DFT results

| formula | system | theory | remark | E_CBM − E_vac for the slab's top half [eV] |
|---|---|---|---|---|
| rearranged form of amorphous Si3N4 with F and NH, after replacing 3.4 N per nm² by 3 F each | 1.16 nm² supercell | HSE06//r2SCAN+rVV10 | a rebuilt layer, which a real surface needn't reach; one patch of a glass that a learned potential made | -1.85 |